Relaxed structures from a DFT study of the reaction O-H* + Si(OMe)4 → O-Si(OMe)3* + MeOH (first ligand exchange) on hydroxylated α-Al2O3(0001), with 15.3 bridging OH per nm²

They can include metastable forms, forms that only their symmetry keeps from distorting, and reference structures, such as a clean host or a free molecule. Many lattices were held, and may come from another functional. Learned potentials proposed many of the starting structures, and made any amorphous part.

A slab (49 Al, 4 C, 33 H, 88 O and 1 Si atoms), relaxed in r2SCAN+rVV10 with the first 35 atoms held:
175
Lattice="12.5758 0 0 -6.2879 10.891 0 0 0 27.5" pbc="T T F"
Al 0.001 0 6
Al 8.085 1.556 6
Al 3.594 3.112 6
Al -0.897 4.668 6
Al 7.187 6.224 6
Al 2.696 7.78 6
Al -1.796 9.335 6
O 11.002 0.59 6.137
O 1.299 1.069 6.137
O 3.871 1.453 6.137
O 6.511 2.146 6.137
O 9.383 2.625 6.137
O -0.621 3.009 6.137
O 2.019 3.702 6.137
O 4.892 4.181 6.137
O 7.464 4.565 6.137
O -2.472 5.258 6.137
O 0.401 5.737 6.137
O 2.972 6.121 6.137
O 5.612 6.814 6.137
O -4.091 7.293 6.137
O -1.519 7.677 6.137
O 1.121 8.369 6.137
O 3.994 8.848 6.137
O 6.565 9.233 6.137
O -3.37 9.925 6.137
O -0.498 10.404 6.137
O 2.074 10.789 6.137
Al 5.391 1.038 7.002
Al 0.899 2.594 7.002
Al 8.984 4.149 7.002
Al 4.492 5.705 7.002
Al 0.001 7.261 7.002
Al -4.491 8.817 7.002
Al 3.594 10.373 7.002
Al 2.696 0.518 7.278
Al 10.78 2.075 7.28
Al 6.288 3.63 7.278
Al 1.797 5.187 7.279
Al -2.693 6.742 7.279
Al 5.389 8.3 7.279
Al 0.9 9.854 7.279
O 4.278 0.063 8.278
O 6.788 0.56 8.278
O 9.598 0.935 8.278
O -0.215 1.622 8.28
O 2.296 2.112 8.272
O 5.107 2.487 8.276
O 7.866 3.181 8.283
O 10.378 3.672 8.278
O 0.614 4.042 8.276
O 3.378 4.733 8.274
O 5.889 5.227 8.279
O 8.697 5.599 8.281
O -1.114 6.289 8.279
O 1.4 6.781 8.278
O 4.209 7.155 8.278
O 6.971 7.847 8.279
O -3.092 8.337 8.276
O -0.28 8.71 8.277
O 2.479 9.404 8.279
O 4.992 9.896 8.277
O -4.772 10.267 8.278
Al 3.592 3.109 9.138
Al 7.184 6.226 9.147
Al -1.79 9.33 9.148
Al 8.087 1.556 9.153
Al -0.897 4.666 9.151
Al 2.698 7.782 9.158
Al -6.286 10.89 9.153
Al 5.391 1.032 9.606
Al 0.891 2.59 9.604
Al 8.976 4.154 9.61
Al 4.489 5.707 9.603
Al 0.007 7.259 9.608
Al -4.491 8.82 9.605
Al 3.592 10.377 9.61
O 2.201 3.583 10.45
O 8.362 0.129 10.462
O 11.187 0.485 10.465
O 1.114 0.962 10.464
O 3.867 1.665 10.451
O 6.689 2.035 10.468
O 9.189 2.527 10.468
O -0.625 3.232 10.461
O 4.697 4.072 10.46
O 7.451 4.796 10.473
O -2.289 5.145 10.47
O 0.212 5.626 10.459
O 2.977 6.331 10.462
O 5.795 6.71 10.468
O 8.305 7.187 10.457
O -1.513 7.896 10.461
O 1.314 8.248 10.466
O 3.804 8.745 10.457
O 6.568 9.465 10.456
O -3.179 9.805 10.464
O -0.676 10.294 10.463
Al 2.699 0.498 11.386
Al 10.775 2.078 11.386
Al 6.272 3.631 11.381
Al 1.798 5.176 11.379
Al -2.687 6.738 11.381
Al 5.39 8.331 11.386
Al 0.918 9.844 11.382
Al -0.016 0.032 11.727
Al 8.052 1.589 11.724
Al 3.552 3.089 11.692
Al -0.91 4.686 11.723
Al 7.178 6.263 11.705
Al 2.701 7.775 11.736
Al -1.804 9.349 11.715
O 6.944 0.439 12.612
O 9.594 1.123 12.572
O -0.417 1.557 12.628
O 2.441 1.965 12.585
H 0.328 2.186 12.622
O 5.1 2.673 12.56
O 7.632 3.125 12.62
O -2.041 3.562 12.611
H 8.384 3.744 12.648
O 0.626 4.209 12.568
O 3.144 4.584 12.631
O 5.969 5.178 12.599
O 8.698 5.766 12.569
O -1.313 6.211 12.629
O 1.571 6.645 12.592
H -0.557 6.828 12.628
O 4.248 7.437 12.622
O 6.781 7.78 12.61
O -2.931 8.215 12.604
H 7.527 8.406 12.639
O -0.265 8.872 12.568
O 2.282 9.312 12.615
O 5.125 9.81 12.578
H 3.051 9.909 12.644
O -4.765 10.42 12.563
O -2.212 10.863 12.625
H 4.829 0.589 12.651
H 3.984 5.053 12.702
H 4.667 6.583 12.781
H 7.365 0.146 13.426
H 2.855 1.766 13.43
H -1.626 3.268 13.428
H 1.891 6.328 13.445
H -2.518 7.924 13.422
H 5.385 9.437 13.424
H 9.762 1.394 13.475
H 5.219 2.887 13.488
H 0.839 4.488 13.466
H 6.267 4.886 13.467
H 8.854 6.053 13.469
H -0.103 9.167 13.464
H -4.591 10.701 13.462
H 1.099 2.211 14.936
O 1.672 5.275 15.132
H 5.711 6.673 15.14
H -0.096 6.291 15.152
H 4.016 7.144 15.162
O 4.41 5.094 15.325
O 2.996 2.939 15.397
C 4.746 6.459 15.605
H 2.222 1.075 15.728
C 1.873 2.111 15.705
Si 2.964 4.517 15.786
C 0.79 6.197 15.783
H 1.269 7.176 15.875
H 1.449 2.356 16.685
H 4.811 6.628 16.686
H 0.514 5.834 16.775
O 2.751 4.719 17.397
H 3.758 3.095 18.233
H 4.689 4.608 18.162
C 3.691 4.186 18.322
H 3.355 4.44 19.329

A slab (49 Al, 4 C, 33 H, 88 O and 1 Si atoms), relaxed in r2SCAN+rVV10 with the first 35 atoms held:
175
Lattice="12.5758 0 0 -6.2879 10.891 0 0 0 27.5" pbc="T T F"
Al 0.001 0 6
Al 8.085 1.556 6
Al 3.594 3.112 6
Al -0.897 4.668 6
Al 7.187 6.224 6
Al 2.696 7.78 6
Al -1.796 9.335 6
O 11.002 0.59 6.137
O 1.299 1.069 6.137
O 3.871 1.453 6.137
O 6.511 2.146 6.137
O 9.383 2.625 6.137
O -0.621 3.009 6.137
O 2.019 3.702 6.137
O 4.892 4.181 6.137
O 7.464 4.565 6.137
O -2.472 5.258 6.137
O 0.401 5.737 6.137
O 2.972 6.121 6.137
O 5.612 6.814 6.137
O -4.091 7.293 6.137
O -1.519 7.677 6.137
O 1.121 8.369 6.137
O 3.994 8.848 6.137
O 6.565 9.233 6.137
O -3.37 9.925 6.137
O -0.498 10.404 6.137
O 2.074 10.789 6.137
Al 5.391 1.038 7.002
Al 0.899 2.594 7.002
Al 8.984 4.149 7.002
Al 4.492 5.705 7.002
Al 0.001 7.261 7.002
Al -4.491 8.817 7.002
Al 3.594 10.373 7.002
Al 2.695 0.519 7.278
Al 10.78 2.075 7.279
Al 6.289 3.631 7.279
Al 1.797 5.187 7.278
Al -2.694 6.742 7.28
Al 5.39 8.298 7.279
Al 0.899 9.854 7.279
O 4.276 0.066 8.279
O 6.788 0.56 8.279
O 9.599 0.932 8.278
O -0.216 1.621 8.28
O 2.296 2.112 8.273
O 5.108 2.487 8.276
O 7.869 3.178 8.281
O 10.38 3.671 8.278
O 0.614 4.043 8.276
O 3.379 4.733 8.273
O 5.891 5.227 8.275
O 8.701 5.6 8.28
O -1.116 6.29 8.28
O 1.395 6.784 8.274
O 4.21 7.156 8.275
O 6.972 7.846 8.28
O -3.093 8.339 8.278
O -0.284 8.712 8.277
O 2.479 9.402 8.28
O 4.991 9.893 8.278
O -4.774 10.266 8.28
Al 3.594 3.112 9.142
Al 7.187 6.222 9.15
Al -1.795 9.334 9.149
Al 8.088 1.555 9.151
Al -0.897 4.666 9.153
Al 2.696 7.776 9.15
Al -6.288 10.888 9.152
Al 5.389 1.039 9.606
Al 0.894 2.593 9.605
Al 8.981 4.151 9.609
Al 4.49 5.709 9.605
Al -0.002 7.262 9.606
Al -4.495 8.818 9.609
Al 3.591 10.37 9.61
O 2.206 3.586 10.45
O 2.961 6.343 10.438
O 8.36 0.125 10.461
O 11.187 0.477 10.466
O 1.11 0.963 10.462
O 3.871 1.676 10.457
O 6.691 2.035 10.472
O 9.195 2.521 10.465
O -0.622 3.232 10.462
O 4.708 4.076 10.453
O 7.463 4.789 10.463
O -2.285 5.143 10.472
O 0.209 5.629 10.458
O 5.802 6.701 10.465
O 8.301 7.188 10.466
O -1.519 7.902 10.463
O 1.302 8.259 10.462
O 3.803 8.74 10.464
O 6.564 9.455 10.467
O -3.186 9.813 10.468
O -0.686 10.3 10.464
Al 2.695 0.52 11.378
Al 10.781 2.073 11.383
Al 6.283 3.629 11.388
Al 1.798 5.186 11.367
Al -2.688 6.739 11.381
Al 5.385 8.296 11.397
Al 0.902 9.854 11.38
Al 12.554 0.017 11.722
Al 8.061 1.579 11.719
Al 3.571 3.131 11.701
Al -0.906 4.685 11.727
Al 7.17 6.244 11.713
Al 2.667 7.793 11.721
Al -1.818 9.359 11.718
O 4.213 7.327 12.53
O 6.939 0.444 12.608
H 4.826 0.608 12.645
O 9.603 1.106 12.566
O -0.419 1.542 12.627
O 2.448 2 12.6
H 0.333 2.162 12.637
O 5.099 2.678 12.584
O 7.665 3.104 12.626
O -2.032 3.554 12.616
H 8.423 3.715 12.637
O 0.64 4.209 12.558
O 3.18 4.665 12.585
O 6.049 5.114 12.615
H 3.936 5.278 12.585
O 8.712 5.768 12.567
O -1.31 6.212 12.632
O 1.541 6.662 12.586
H -0.547 6.82 12.63
O 6.769 7.762 12.634
O -2.934 8.219 12.614
H 7.518 8.385 12.65
O -0.279 8.884 12.569
O 2.265 9.32 12.623
O 5.134 9.783 12.598
H 3.032 9.92 12.645
O -4.765 10.435 12.567
O -2.218 10.883 12.629
H 7.357 0.153 13.423
H 2.887 1.702 13.401
H -1.608 3.249 13.424
H 6.479 4.776 13.407
H 1.884 6.331 13.425
H -2.501 7.919 13.418
H 5.469 9.474 13.444
H 9.763 1.387 13.468
H 5.148 3.039 13.475
H 0.899 4.426 13.459
H 8.878 6.049 13.467
H 4.339 7.269 13.48
H -0.112 9.181 13.464
H -4.606 10.723 13.466
H 6.183 6.845 14.811
O 1.816 5.248 15.146
H -0.052 6.072 15.107
O 4.271 6.225 15.225
H 3.989 1.548 15.32
O 3.941 3.592 15.337
H 2.361 2.249 15.531
C 5.654 6.302 15.599
H 6.09 5.302 15.702
C 3.419 2.349 15.8
Si 3.315 5.024 15.761
C 0.813 6.053 15.774
H 1.167 7.08 15.916
H 5.755 6.832 16.552
H 0.527 5.627 16.741
H 3.524 2.263 16.886
O 3.25 5.032 17.395
H 3.369 7.111 17.614
C 3.197 6.2 18.199
H 2.218 6.276 18.683
H 3.965 6.134 18.974

A slab (49 Al, 4 C, 33 H, 88 O and 1 Si atoms), relaxed in r2SCAN+rVV10 with the first 35 atoms held:
175
Lattice="12.5758 0 0 -6.2879 10.891 0 0 0 27.5" pbc="T T F"
Al 0.001 0 6
Al 8.085 1.556 6
Al 3.594 3.112 6
Al -0.897 4.668 6
Al 7.187 6.224 6
Al 2.696 7.78 6
Al -1.796 9.335 6
O 11.002 0.59 6.137
O 1.299 1.069 6.137
O 3.871 1.453 6.137
O 6.511 2.146 6.137
O 9.383 2.625 6.137
O -0.621 3.009 6.137
O 2.019 3.702 6.137
O 4.892 4.181 6.137
O 7.464 4.565 6.137
O -2.472 5.258 6.137
O 0.401 5.737 6.137
O 2.972 6.121 6.137
O 5.612 6.814 6.137
O -4.091 7.293 6.137
O -1.519 7.677 6.137
O 1.121 8.369 6.137
O 3.994 8.848 6.137
O 6.565 9.233 6.137
O -3.37 9.925 6.137
O -0.498 10.404 6.137
O 2.074 10.788 6.137
Al 5.39 1.038 7.002
Al 0.899 2.594 7.002
Al 8.984 4.149 7.002
Al 4.492 5.705 7.002
Al 0.001 7.261 7.002
Al -4.49 8.817 7.002
Al 3.594 10.373 7.002
Al 2.696 0.519 7.279
Al 10.78 2.075 7.279
Al 6.289 3.631 7.28
Al 1.797 5.187 7.279
Al -2.694 6.743 7.279
Al 5.39 8.299 7.279
Al 0.898 9.854 7.279
O 4.275 0.067 8.28
O 6.787 0.559 8.278
O 9.598 0.932 8.279
O -0.215 1.623 8.279
O 2.296 2.116 8.278
O 5.108 2.488 8.278
O 7.869 3.178 8.28
O 10.381 3.67 8.277
O 0.616 4.043 8.277
O 3.378 4.734 8.28
O 5.89 5.227 8.278
O 8.7 5.598 8.278
O -1.114 6.288 8.277
O 1.398 6.781 8.276
O 4.208 7.155 8.278
O 6.969 7.847 8.279
O -3.095 8.339 8.275
O -0.282 8.711 8.276
O 2.48 9.402 8.278
O 4.991 9.894 8.277
O -4.774 10.268 8.277
Al -0.897 4.667 9.147
Al 7.188 6.223 9.149
Al 2.694 7.778 9.148
Al -6.286 10.89 9.147
Al 8.084 1.554 9.153
Al 3.596 3.11 9.15
Al -1.795 9.333 9.152
Al 5.388 1.035 9.609
Al 0.897 2.595 9.606
Al 8.979 4.149 9.607
Al 4.489 5.706 9.607
Al -0.003 7.264 9.608
Al -4.491 8.818 9.607
Al 3.588 10.373 9.607
O -1.529 7.897 10.447
O 8.358 0.12 10.462
O 11.187 0.477 10.464
O 1.112 0.965 10.463
O 3.87 1.68 10.462
O 6.695 2.034 10.466
O 9.195 2.518 10.463
O -0.621 3.233 10.458
O 2.202 3.591 10.468
O 4.705 4.077 10.464
O 7.463 4.788 10.465
O -2.292 5.143 10.468
O 0.213 5.631 10.46
O 2.971 6.345 10.461
O 5.797 6.7 10.465
O 8.294 7.184 10.458
O 1.312 8.257 10.459
O 3.81 8.743 10.462
O 6.567 9.458 10.462
O -3.188 9.815 10.465
O -0.689 10.294 10.462
Al 2.7 0.516 11.381
Al 10.779 2.072 11.375
Al 6.289 3.628 11.386
Al 1.796 5.188 11.385
Al -2.696 6.744 11.384
Al 5.394 8.297 11.38
Al 0.892 9.851 11.393
Al 12.554 0.021 11.713
Al 8.062 1.572 11.722
Al 3.57 3.136 11.718
Al -0.92 4.687 11.71
Al 7.165 6.241 11.715
Al 2.677 7.802 11.711
Al -1.816 9.345 11.725
O -0.271 8.884 12.536
O 6.925 0.449 12.592
H 4.837 0.582 12.642
O 9.608 1.096 12.56
O -0.421 1.544 12.623
O 2.451 1.998 12.61
H 0.335 2.159 12.641
O 5.11 2.662 12.567
O 7.663 3.096 12.628
O -2.037 3.546 12.605
O 0.617 4.221 12.574
O 3.168 4.658 12.626
O 6.044 5.109 12.61
H 3.923 5.273 12.643
O 8.7 5.779 12.588
O -1.319 6.208 12.614
O 1.55 6.674 12.606
H -0.566 6.826 12.626
O 4.218 7.323 12.562
O 6.768 7.767 12.624
O -2.949 8.216 12.586
H 7.529 8.376 12.634
O 2.28 9.325 12.62
O 5.149 9.776 12.609
H 3.027 9.951 12.631
O -4.772 10.444 12.576
O -2.221 10.876 12.625
H 8.416 3.713 12.656
H 7.236 0.144 13.448
H 2.878 1.712 13.422
H -1.599 3.225 13.399
H 6.462 4.82 13.427
H 1.948 6.373 13.427
H 5.574 9.478 13.418
H 9.771 1.359 13.467
H 5.275 2.938 13.469
H 0.753 4.522 13.474
H 8.822 6.149 13.465
H 4.394 7.585 13.466
H -2.614 7.947 13.452
H -0.065 8.858 13.478
H -4.641 10.786 13.461
H -2.114 5.051 14.599
H 2.179 8.654 14.874
H -2.636 9.881 14.876
O 0.212 8.324 15.295
O -2.402 7.873 15.377
H -4.102 9.013 15.394
C -1.764 4.94 15.627
C -3.035 9.147 15.584
H 1.861 7.114 15.722
C 1.59 8.175 15.658
H -1.33 3.945 15.761
O -0.741 5.895 15.906
Si -0.964 7.491 16.044
H -2.607 5.046 16.32
H 1.776 8.648 16.626
H -2.883 9.489 16.612
O -0.899 7.945 17.61
H -2.705 7.332 18.458
H -1.352 6.181 18.624
C -1.622 7.243 18.613
H -1.371 7.682 19.58

A slab (49 Al, 3 C, 29 H, 87 O and 1 Si atoms), relaxed in r2SCAN+rVV10 with the first 35 atoms held:
169
Lattice="12.5758 0 0 -6.2879 10.891 0 0 0 27.5" pbc="T T F"
Al 0.001 0 6
Al 8.085 1.556 6
Al 3.594 3.112 6
Al -0.897 4.668 6
Al 7.187 6.224 6
Al 2.696 7.78 6
Al -1.796 9.335 6
O 11.002 0.59 6.137
O 1.299 1.069 6.137
O 3.871 1.453 6.137
O 6.511 2.146 6.137
O 9.383 2.625 6.137
O -0.621 3.009 6.137
O 2.019 3.702 6.137
O 4.892 4.181 6.137
O 7.464 4.565 6.137
O -2.472 5.258 6.137
O 0.401 5.737 6.137
O 2.972 6.121 6.137
O 5.612 6.814 6.137
O -4.091 7.293 6.137
O -1.519 7.677 6.137
O 1.121 8.369 6.137
O 3.994 8.848 6.137
O 6.565 9.233 6.137
O -3.37 9.925 6.137
O -0.498 10.404 6.137
O 2.074 10.789 6.137
Al 5.391 1.038 7.002
Al 0.899 2.594 7.002
Al 8.984 4.149 7.002
Al 4.492 5.705 7.002
Al 0.001 7.261 7.002
Al -4.491 8.817 7.002
Al 3.594 10.373 7.002
Al 2.696 0.519 7.278
Al 10.78 2.075 7.279
Al 6.289 3.631 7.279
Al 1.797 5.187 7.28
Al -2.694 6.742 7.279
Al 5.39 8.299 7.28
Al 0.899 9.855 7.278
O 4.276 0.066 8.278
O 6.789 0.559 8.277
O 9.599 0.932 8.279
O -0.215 1.623 8.279
O 2.297 2.115 8.276
O 5.108 2.487 8.277
O 7.87 3.178 8.28
O 10.381 3.671 8.275
O 0.617 4.046 8.28
O 3.377 4.736 8.283
O 5.889 5.226 8.274
O 8.7 5.599 8.277
O -1.111 6.288 8.28
O 1.398 6.783 8.277
O 4.204 7.152 8.283
O 6.97 7.847 8.277
O -3.095 8.339 8.273
O -0.281 8.71 8.277
O 2.479 9.403 8.277
O 4.992 9.895 8.277
O -4.774 10.268 8.277
Al 3.596 3.109 9.148
Al -0.897 4.665 9.149
Al 7.185 6.222 9.146
Al 2.691 7.783 9.147
Al -1.796 9.332 9.148
Al 0.003 0 9.152
Al 8.087 1.554 9.153
Al 5.391 1.035 9.606
Al 0.898 2.595 9.607
Al 8.981 4.149 9.606
Al 4.484 5.707 9.613
Al 0 7.264 9.608
Al -4.494 8.82 9.605
Al 3.594 10.374 9.608
O -1.531 7.896 10.446
O 8.364 0.12 10.464
O 11.188 0.48 10.467
O 1.113 0.966 10.463
O 3.873 1.676 10.458
O 6.699 2.032 10.464
O 9.199 2.521 10.465
O -0.623 3.238 10.454
O 2.208 3.584 10.464
O 4.71 4.074 10.459
O 7.465 4.788 10.459
O -2.284 5.145 10.461
O 0.224 5.644 10.48
O 2.948 6.338 10.479
O 5.802 6.701 10.455
O 8.296 7.187 10.456
O 1.313 8.254 10.466
O 3.81 8.741 10.454
O 6.566 9.46 10.46
O -3.186 9.813 10.462
O -0.686 10.295 10.457
Al 2.698 0.518 11.381
Al 10.784 2.079 11.384
Al 6.295 3.628 11.381
Al 1.802 5.165 11.405
Al -2.703 6.74 11.369
Al 5.4 8.301 11.387
Al 0.898 9.852 11.386
Al 12.556 0.023 11.723
Al 8.066 1.572 11.723
Al 3.582 3.125 11.711
Al -0.912 4.692 11.714
Al 7.162 6.244 11.712
Al 2.695 7.796 11.708
Al -1.818 9.356 11.716
O 4.246 7.323 12.508
O -0.274 8.883 12.52
O 6.933 0.443 12.592
H 4.833 0.587 12.642
O 9.61 1.106 12.569
O -0.417 1.551 12.622
O 2.456 2.002 12.611
H 0.338 2.166 12.639
O 5.121 2.655 12.562
O 7.665 3.098 12.625
O -2.033 3.564 12.612
H 8.419 3.714 12.646
O 0.626 4.233 12.553
O 3.187 4.652 12.608
O 6.043 5.11 12.604
H 3.935 5.276 12.615
O 8.706 5.767 12.559
O -1.319 6.227 12.611
H -0.61 6.89 12.551
O 6.778 7.769 12.618
O -2.945 8.222 12.599
H 7.537 8.379 12.634
O 2.278 9.313 12.624
O 5.143 9.783 12.605
H 3.032 9.931 12.646
O -4.764 10.44 12.562
O -2.221 10.877 12.621
O 1.62 6.707 12.75
H 7.256 0.135 13.442
H 2.874 1.691 13.419
H -1.615 3.275 13.428
H 6.446 4.825 13.429
H -2.557 7.943 13.433
H 5.519 9.46 13.429
H 9.767 1.389 13.47
H 5.295 2.921 13.466
H 0.782 4.464 13.481
H 8.86 6.053 13.46
H 4.324 7.397 13.462
H -0.05 8.827 13.457
H -4.598 10.698 13.469
Si 1.611 6.759 14.356
H 2.873 3.998 14.903
O 0.443 7.777 14.91
O 1.261 5.293 15.008
O 3.029 7.263 15.006
H 3.129 9.335 15.049
H -1.28 6.631 15.122
C 2.201 4.431 15.649
C -0.69 7.371 15.672
C 3.208 8.478 15.725
H -1.297 8.261 15.859
H 1.635 3.64 16.146
H 4.205 8.454 16.172
H 2.785 4.982 16.392
H 2.463 8.582 16.52
H -0.385 6.942 16.631

A slab (49 Al, 3 C, 29 H, 87 O and 1 Si atoms), relaxed in r2SCAN+rVV10 with the first 35 atoms held:
169
Lattice="12.5758 0 0 -6.2879 10.891 0 0 0 27.5" pbc="T T F"
Al 0.001 0 6
Al 8.085 1.556 6
Al 3.594 3.112 6
Al -0.897 4.668 6
Al 7.187 6.224 6
Al 2.696 7.78 6
Al -1.796 9.335 6
O 11.002 0.59 6.137
O 1.299 1.069 6.137
O 3.871 1.453 6.137
O 6.511 2.146 6.137
O 9.383 2.625 6.137
O -0.621 3.009 6.137
O 2.019 3.702 6.137
O 4.892 4.181 6.137
O 7.464 4.565 6.137
O -2.472 5.258 6.137
O 0.401 5.737 6.137
O 2.972 6.121 6.137
O 5.612 6.814 6.137
O -4.091 7.293 6.137
O -1.519 7.677 6.137
O 1.121 8.369 6.137
O 3.994 8.848 6.137
O 6.565 9.233 6.137
O -3.37 9.925 6.137
O -0.498 10.404 6.137
O 2.074 10.789 6.137
Al 5.391 1.038 7.002
Al 0.899 2.594 7.002
Al 8.984 4.149 7.002
Al 4.492 5.705 7.002
Al 0.001 7.261 7.002
Al -4.491 8.817 7.002
Al 3.594 10.373 7.002
Al 2.696 0.519 7.278
Al 10.78 2.075 7.279
Al 6.289 3.631 7.279
Al 1.798 5.187 7.279
Al -2.694 6.743 7.279
Al 5.391 8.299 7.28
Al 0.899 9.855 7.278
O 4.277 0.066 8.278
O 6.789 0.559 8.278
O 9.599 0.932 8.278
O -0.214 1.623 8.279
O 2.297 2.115 8.275
O 5.108 2.487 8.277
O 7.87 3.178 8.28
O 10.38 3.671 8.275
O 0.617 4.046 8.279
O 3.377 4.736 8.283
O 5.889 5.226 8.275
O 8.7 5.599 8.278
O -1.111 6.288 8.28
O 1.399 6.782 8.277
O 4.204 7.152 8.283
O 6.969 7.847 8.278
O -3.094 8.339 8.274
O -0.281 8.71 8.277
O 2.478 9.404 8.277
O 4.992 9.895 8.276
O -4.774 10.268 8.277
Al 3.596 3.109 9.148
Al -0.897 4.665 9.147
Al 7.185 6.222 9.147
Al 2.692 7.783 9.146
Al 0.003 0 9.151
Al 8.087 1.554 9.152
Al -1.796 9.332 9.15
Al 5.391 1.035 9.608
Al 0.898 2.594 9.606
Al 8.981 4.15 9.606
Al 4.484 5.706 9.612
Al -0.001 7.264 9.607
Al -4.493 8.82 9.606
Al 3.594 10.374 9.607
O -1.53 7.896 10.447
O 8.364 0.121 10.463
O 11.189 0.48 10.465
O 1.114 0.965 10.462
O 3.873 1.676 10.458
O 6.699 2.032 10.464
O 9.198 2.522 10.465
O -0.623 3.237 10.452
O 2.21 3.584 10.459
O 4.709 4.075 10.461
O 7.464 4.789 10.46
O -2.285 5.144 10.463
O 0.224 5.644 10.477
O 2.949 6.337 10.481
O 5.8 6.7 10.458
O 8.296 7.188 10.457
O 1.314 8.254 10.465
O 3.81 8.74 10.45
O 6.566 9.46 10.459
O -3.185 9.812 10.463
O -0.684 10.294 10.46
Al 2.7 0.517 11.383
Al 10.784 2.078 11.381
Al 6.294 3.628 11.381
Al 1.8 5.163 11.4
Al -2.703 6.741 11.371
Al 5.399 8.302 11.387
Al 0.9 9.851 11.387
Al 12.557 0.024 11.721
Al 8.067 1.573 11.722
Al 3.58 3.126 11.712
Al -0.91 4.691 11.713
Al 7.161 6.245 11.714
Al 2.692 7.796 11.705
Al -1.814 9.356 11.72
O 0.63 4.224 12.542
H -0.608 6.891 12.544
O 4.242 7.328 12.515
O -0.269 8.878 12.524
O 6.936 0.442 12.595
H 4.83 0.59 12.646
O 9.612 1.108 12.566
O -0.416 1.552 12.62
O 2.451 2.002 12.603
H 0.341 2.165 12.633
O 5.12 2.655 12.561
O 7.665 3.097 12.626
O -2.029 3.564 12.615
H 8.419 3.713 12.648
O 3.18 4.652 12.611
O 6.045 5.109 12.609
H 3.924 5.282 12.609
O 8.706 5.769 12.563
O -1.317 6.227 12.609
O 6.775 7.769 12.62
O -2.94 8.221 12.602
H 7.532 8.382 12.638
O 2.287 9.316 12.619
O 5.14 9.785 12.599
H 3.046 9.928 12.639
O -4.764 10.438 12.561
O -2.221 10.877 12.62
O 1.61 6.706 12.749
H 7.271 0.134 13.441
H 2.845 1.714 13.431
H -1.602 3.256 13.42
H 6.464 4.815 13.424
H -2.543 7.947 13.434
H 5.503 9.473 13.433
H 9.773 1.378 13.471
H 5.294 2.915 13.466
H 0.806 4.439 13.47
H 8.853 6.074 13.459
H 4.313 7.457 13.465
H -0.02 8.815 13.455
H -4.594 10.691 13.469
Si 1.634 6.743 14.357
H 3.864 4.947 14.935
H -1.11 5.469 14.931
O 0.762 8.021 14.919
O 0.964 5.38 14.985
O 3.121 6.892 15.024
H 2.101 9.571 15.262
C -0.297 5.308 15.647
C 3.861 5.816 15.599
H 4.886 6.163 15.749
C 1.297 9.03 15.771
H 0.487 9.72 16.018
H -0.381 4.311 16.086
H -0.364 6.056 16.442
H 3.432 5.532 16.565
H 1.693 8.597 16.695
